ScVO₈Se₂ [#14], O vacancy (Vac(O)), Wyck. 4e, frac. coords [0.5, 0.57, 0.97] / hybrid DFT (HSE06) / (2-/-) defect level above the top of the valence band 3.71 eV / (2-/-) defect level below the bottom of the conduction band 0.25 eV
Sc5SeS5 [C2/m], (001) surface, ending in half a plane of S over Sc, S and Sc / DFT (r2SCAN) / outward relaxation of surface S atoms relative to the slab center -0.04 Å
YSrBS₄ [#11], neutral B vacancy (V(B)), B-rich regime / DFT (r2SCAN) (remark: Another defect let the crystal relax to a form that is 3 meV per atom lower, so the crystal is unstable at 0 K, and these numbers are for the undistorted form) / formation energy E_f 3.2 eV
BaLa2PdO5 [P4/mbm], K on Ba's site / r²SCAN with HSE06 band edges (remark: further charges may be stable) / FWHM at 300 K of the luminescence from electron capture by a centre of charge 0 0.55 eV